1. monoclinic NaLi2N9 (space group C2/m): RPA@r2SCAN enthalpy of mixing ΔH_mix from the C2/m end members LiN3 and NaN3 8.424 meV per atom